{"formula": "Mn3FeCo10", "sg": "#6", "xc": "hybrid DFT (HSE06)", "net magnetic moment μ [μ_B/atom]": 2.21}